DFT results

At the HISS level, a neutral Mg-on-Rh antisite (next to 4 In and 4 Mg) in Mg2Rh3In [Cmmm] (54-atom cell) shows a DOS within ~0.4 eV of E_F of 0.266 states/eV per atom.

At the AM05 level, a Pt_Au center (site 3 of 4) in Pd3Au7 [#12] (Pt doping level: 14.3%) shows a DOS within ~0.4 eV of E_F of 0.656 states/eV per atom.

At the LDA level, the (110) surface of RuWO5 [Pmma] (6.7 Å film) shows an E_vac − E_F of 5.51 eV.

According to HSE06, a (11-20)-oriented Cu6Al surface [#166] (5.2-Å-thick slab) has a computed band gap of 0.00 eV.

According to vdW-DF3-opt1, Hf2ZrRu3Co3Al3 [Imm2] has a DOS within ~0.4 eV of E_F of 0.252 states/eV per atom and an enthalpy of mixing ΔH_mix from the F-43m end members HfRuCoAl and ZrRuCoAl of 0.415 meV per atom.

According to optB88-vdW, a (110)-oriented ScAuZnAl surface [#216] (9.1-Å-thick slab) (remark: doubtful: it includes the strain energy of another functional's geometry) has a specific surface energy of 1.13 J m-2.

According to PBEsol, Mn2Ga2Si [#164] has a V/N of 13.8 Å³/atom.

According to HSE06, a Sb_Sc center in ScZrS [#129] (substituted fraction x = 1/8) has an energy of substitution of 1.30 eV.

At the TM level, V substituting for Ti in TiIr3 [P63/mmc] (1 in 6) shows a DOS within ~0.4 eV of E_F of 0.795 states/eV per atom.

At the HSE06 level, Cu2MoSe4 [#121] shows a computed widest DOS gap near the Fermi level E_F of 1.532 eV and a computed highest occupied to lowest unoccupied eigenvalue gap of 1.532 eV.

According to PBEsol, a sheet of PtNb2S6 has a DOS within ~0.4 eV of E_F of 0.169 states/eV per atom.

At the HSE06 level, a C_Si^{0} center (next to 3 C) in Si3C [#164] (32-site supercell) shows a DOS within ~0.4 eV of E_F of 0.124 states/eV per atom.

At the PBEsol level, a (001)-oriented BaMg2Au surface [#63] (16.8-Å-thick slab) shows a DOS within ~0.2 eV of E_F of 0.542 states/eV per atom.

According to r2SCAN+SOC, a (100)-oriented WRh3 surface [#59] (6.5-Å-thick slab) (remark: doubtful: it includes the strain energy of another functional's geometry) has a specific surface energy of 2.67 J m-2.

According to r2SCAN+D3(BJ)-ATM, a (11-20)-oriented KAsF6 surface [#166] (7.5-Å-thick slab) has an EA of 3.36 eV.

At the HSE06 level, InGa2N2As [#44] shows a computed band gap of 0.00 eV.

At the HSE06 level, a (100)-oriented Np2Rh2In surface [#127] (3.7-Å-thick slab) shows an E_vac − E_F of 2.94 eV.

According to HSE06, TiSn3S4Te4 [#5] has a DOS within ~0.4 eV of E_F of 0.232 states/eV per atom.

At the r2SCAN level, Al substituting for Zn in SrMgZn [P-6m2] (1 in 12) shows an energy of substitution of 0.07 eV.

At the vdW-DF3-opt2 level, C14N2H6SeS [#1] (remark: doubtful) shows a reciprocal of the direction-averaged inverse hole effective mass of 0.526 m0.

According to PBEsol, a V_As^{0} center (site 1 of 3) in Sr2MgCu3As4 [#115] (40-site supercell) has a DOS within ~0.4 eV of E_F of 0.161 states/eV per atom.

At the HSE06 level, a (110)-oriented MnNi2Zn surface [#225] (6.0-Å-thick slab) shows an E_vac − E_F of 4.23 eV.

According to HSE06, a Se_I center in KICl2 [#166] (substituted fraction x = 1/7) has a net spin magnetic moment per cell of 1 Bohr magnetons and a largest on-site spin moment of 0.560 Bohr magnetons.

According to r2SCAN, a N_C center in Ni6In2C [#123] (substituted fraction x = 1/4) has an energy of substitution of -0.11 eV.